Calculated properties

At the r2SCAN+rVV10 level, Hg₄TeSeS₂ (I4̄2m, tetragonal) shows a formation energy per atom of -0.18 eV/atom.